DFT results

[PBEsol on HSE06 geometries] monoclinic hafnium(IV) oxide (space group P2_1/c), substitutional In on the Hf site neighboring substitutional N on the O site, charge -1, spin 1/2, on the O site with 3 Hf at a mean 2.08 Å, about C1 symmetry, nucleus: O with 4 Hf at 2.13 to 2.25 Å, 2.94 Å from the atom with the most spin (remark: this charge is never the stable one): isotropic ¹⁷O hyperfine constant A_iso = -4.95 MHz, electron–nuclear dipolar coupling constant T for ¹⁷O (A∥ = A_iso + 2T) = -2.86 MHz, ¹⁷O NQCC = -0.69 MHz, atomic spin population (Voronoi partitioning) = 0.018 electrons
[HISS] aluminium arsenide (AlAs), substitutional Ti on the Al site, overall spin moment 1 μB when the defect charge is 0, 2 μB when it is -1: mass-weighted atomic displacement between the relaxed 0 and -1 charge states = 1.34 amu^½ Å, largest atom displacement on changing charge state, 0/-1 = 0.06 Å
[ωB97X-D3(BJ)] gaseous SnH3(hmds)⁻, doublet, anion of: (bis(trimethylsilyl)amido)trihydridotin: maximum integrated Hirshfeld spin density on one terminal H atom directly bound to the central Sn = 0.19, Hirshfeld spin population on the bis(trimethylsilyl)amido ligand = 0.23
[r²SCAN] amorphous In-Ga oxide (In:Ga = 3:1), In atom (bonded to 5 O; 3.93 Å from the defect) at an O vacancy holding one H (charge -1; as H on metal; the missing O was bonded to 3 In and 1 Ga; nearest metals Ga at 1.7 Å, In at 1.9 Å, In at 2.4 Å, In at 2.5 Å and In at 3.6 Å) (remark: such values missed their lab check, which had only other elements; a learned potential made the glass; it may ionize in a larger cell; metals trap two of the electrons, and in HSE06 such forms are almost never as stable as charge +1): ¹¹⁵In nuclear quadrupole coupling constant (C_Q) = 335 MHz, EFG tensor asymmetry = 0.56
[r²SCAN] amorphous In-Ga-Zn oxide (In:Ga:Zn = 3:2:1), O atom (bonded to 3 In and 1 Zn; 2.61 Å from the defect) at an O vacancy holding one H (charge -1; as H on metal; the missing O was bonded to 2 In and 1 Ga; nearest metals In at 1.9 Å, In at 2.1 Å, Ga at 2.4 Å, Ga at 3.3 Å and Ga at 3.4 Å) (remark: not checked against measurements; a learned potential made the glass; it may ionize in a larger cell; metals trap two of the electrons, and in HSE06 such forms are almost never as stable as charge +1; without the cell's charged background, about 0.2 eV higher per unit of positive charge; with the core hole its sign may differ): O 1s XPS binding energy shift (initial-state approximation) referenced to the mean of all O sites in the defect-free film = -0.30 eV, initial-state O 1s core-level binding energy shift relative to the same atom in the defect-free structure = -0.04 eV
[rev-vdW-DF2] PtF4 adsorbed on Pt(111) (remark: this method missed its lab check): adsorption energy E_ads (negative = bound) = -2.74 eV, E_f [reference phases: Pt(s), HF(g), H2(g)] = 3.05 eV
[HSE06 on r2SCAN+rVV10 geometries] polar orthorhombic (Pca21) Hf0.5Zr0.5O2 with Ti on 12.5% of the cation sites, clamped to the polar phase's (001) plane at -2% biaxial strain, in its own lowest orientation, one quasi-random Hf14Zr14Ti4O64 cell (remark: not checked against measurements): energy relative to the polar orthorhombic Pca2_1 film = -23.8 meV per formula unit
[ωB97X-D3(BJ)] transition state of the gas-phase protolysis Mo(CH2CHCH2)Cp(CO)2 + (CH3)3CNH2 → Mo((CH3)3CNH)Cp(CO)2 + CH3CHCH2, singlet reaction channel: magnitude of the imaginary vibrational frequency = 1154 1/cm, Hirshfeld fragment charge (first reactant) = 0.03 e
[rev-vdW-DF2] Al(CH3CH(CH2)CH3)2(CH3O) adsorbed on Al-terminated D023-ZrAl3(110) (remark: some starts fell apart, so it may be short-lived): minimum Al-Al bond length between adsorbate and surface = 2.62 Å, d_min(Al–Zr), adsorbate Al to surface Zr = 3.03 Å, d_min(C–Al), adsorbate C to surface Al = 2.25 Å, d_min(O–Al), adsorbate O to surface Al = 1.87 Å, maximum Al-C bond length within the adsorbate = 2.22 Å, longest carbon-carbon bond length in the adsorbate = 1.54 Å
[RPBE on r2SCAN geometries] single interstitial Hf atom in a-Zr41Si11N48, atom relaxed after insertion at the largest voids, unweighted mean over sites (remark: not checked against measurements; a learned potential made the glass; an estimate, as the glass settled further at some sites): insertion energy relative to bulk Hf = -0.58 eV
[PBEsol] α-cristobalite SiO2(101) with a single-silanol density of 4.9 nm⁻², band of the umbrella of CH3 bonded to N (one mode per cell) at the reacting site before the step O-Hf(NEtMe)(OH)2* + H2O → O-Hf(OH)3* + HNEtMe (earlier: Hf(NEtMe)4 binds at O-H and loses NEtMe as HNEtMe, then H2O replaces the grafted group's NEtMe with OH, releasing HNEtMe (twice)), lateral cell size 1.6 nm² (remark: not checked against measurements): IIR per cell (E ⊥ surface) = 4.8 km/mol
[DD-PBE0 on HSE06 geometries] 3C-carborundum, substitutional Cu on the Si site, 3C polytype, charge -2, spin 1/2, about C1 symmetry, nucleus: Si with 4 C at 1.83 to 1.91 Å, 3.05 Å from the atom with the most spin: atomic spin population (Voronoi partitioning) = 0.009 electrons
[HSE06] Al2O3 layer on the (0001) surface of Al0.25Ga0.75N, Ga atom (bonded to 1 O at 1.93 Å and 3 N at 1.94 to 1.95 Å; bonded to the added O; 1.6 Å into the Al0.25Ga0.75N from the interface at the N face (000-1) of Al0.25Ga0.75N) at an N dangling bond (backed by three Ga) with O in place of the N (charge 0; 1.2 Å into the Al0.25Ga0.75N from the interface at the N face (000-1) of Al0.25Ga0.75N) in a stack (remark: one small model of the interface; the glass has partly ordered): Ga IAO charge (ground state) = 0.92 e
[r²SCAN] TaN (space group P-62m), Si migration by the vacancy mechanism, on Ta's site, paired with a vacancy of Ta (remark: not checked against measurements; activation energies built on it missed their lab check): diffusion barrier along [001] = 4.20 eV, upper-bound activation energy for migration in three dimensions = 5.09 eV, peak energy of the highest impurity–vacancy exchange step, measured from the most strongly bound impurity–vacancy pair = 4.20 eV
[HSE06] B on Si's site with added H near the interface of SiO2 on Si0.75Ge0.25(001) strained to Si, 3.5 Å from interface 1 on the Si0.75Ge0.25 side (remark: one site in one model; not checked against measurements): binding energy with respect to atomic H (positive = exothermic binding), q = -1 → -1 = 0.99 eV, energy released on binding a free H atom when EF lies at the top of the Si0.75Ge0.25 valence band = 2.10 eV, binding energy relative to an isolated H atom with the Fermi level at midgap of Si0.75Ge0.25 (positive = bound) = 1.64 eV, energy cost of removing the bound H as a free atom with EF at the conduction band edge of Si0.75Ge0.25 = 1.18 eV
[r²SCAN] amorphous InGaZnO4 cooled from the melt at 3 K/ps, Ga atom (with a share of the trapped electrons; neighbours O at 1.88, 1.93 and 1.94 Å; nearest metal Zn at 2.40 Å; 1.53 Å from the defect) at an O vacancy with one H 3.6 Å away (charge -1; as H on metal; the missing O was bonded to 2 In and 1 Zn; the metals nearest to the vacant site are Zn at 1.4 Å, Ga at 1.5 Å, In at 2.4 Å, Zn at 2.9 Å and Zn at 3.5 Å) (remark: not checked against measurements; a learned potential made the glass; metals trap two of the electrons, and in HSE06 such forms are almost never as stable as charge +1; without the cell's charged background, about 0.2 eV higher per unit of positive charge; with the core hole its sign may differ): Ga 1s XPS binding energy shift (initial-state approximation) referenced to the mean of all Ga sites in the defect-free film = 0.01 eV, initial-state Ga 1s core-level binding energy shift relative to the same atom in the defect-free structure = 0.18 eV
[HSE06] gallium mononitride (GaN), substitutional P on the N site neighboring a vacancy on the Ga sublattice, overall spin moment 0 μB when the defect charge is -1, 1 μB when it is -2 (remark: the same atoms are lower as another defect): (-/2-) double acceptor level above the valence band = 2.40 eV, (-/2-) double acceptor level below the conduction band = 0.81 eV
[LAK on r2SCAN geometries] amorphous In-Ga mixed oxide with a molar In-to-Ga ratio of 1:5, O atom (bonded to 3 Ga at 1.81 to 1.93 Å), melt-quench model no. 4, without defects (remark: such values missed their lab check; a learned potential made the glass): ¹⁷O quadrupolar coupling constant C_Q = 3.88 MHz
[RPBE] gallium(III) antimonide (GaSb) (space group F-43m), tensile axis ∥ [221], all other σij = 0 (remark: the same calculation in r2SCAN missed its lab check): ideal tensile strength (ITS, first local maximum in true stress) = 7.28 GPa
[rev-vdW-DF2] adsorbate-free Mo(110), band of the antisymmetric deformation of CH3 bonded to C (the higher in wavenumber of 2 such; 2 modes per cell) at the reacting site after the step ZnEt2 → ZnEt* + Et*, lateral cell size 1.1 nm² (remark: such values missed their lab check in r2SCAN+rVV10; the product may have lower forms): intensity-weighted mean harmonic frequency = 1435 1/cm
[r2SCAN+rVV10] rocksalt MgO with 2 B_Mg and 2 N_O per 16 f.u., lowest arrangement found, stress-free, space group Cc (remark: not checked against measurements; the rock-salt cell is probably only metastable): N character of the CBM = 0.11
[r²SCAN] an extra O atom in amorphous Pd80Si20, in one cell, at the most stable site, with nearby atoms Si 1.66, Pd 2.29, Pd 2.38, Pd 2.39 Å away (remark: a learned potential made the glass): Bader charge QB of oxygen = -1.30 e, approximate V̄_O per atom = 6.4 Å^3, max. host atom displacement (Pd moves most) = 0.72 Å
[r2SCAN with semicore states] amorphous indium gallium zinc oxide with an atomic ratio of In:Ga:Zn = 1:4:1, 12 Zn atoms, melt-quench model no. 8, without defects (remark: such values missed their lab check; a learned potential made the glass): average magnitude of the ⁶⁷Zn quadrupole coupling constant C_Q over all Zn atoms = 25.3 MHz, ⁶⁷Zn QCC C_Q (mean magnitude over the 8 atoms with oxygen coordination number 4) = 24.2 MHz, ⁶⁷Zn QCC C_Q (mean magnitude over the 4 atoms with oxygen coordination number 5) = 27.5 MHz
[r²SCAN] amorphous indium gallium zinc oxide with an atomic ratio of In:Ga:Zn = 5:1:6, O atom (bonded to 1 In, 1 Ga and 1 Zn; 3.32 Å from the defect) at interstitial H (charge -1; as H on metal; nearest metals Zn at 1.6 Å, In at 2.6 Å, Zn at 2.7 Å, Ga at 3.1 Å and Zn at 3.1 Å) (remark: such values missed their lab check; a learned potential made the glass; usually not the lowest form at this charge; includes a lasting rearrangement of the glass): ¹⁷O quadrupolar coupling constant C_Q = 4.90 MHz, EFG tensor asymmetry = 0.47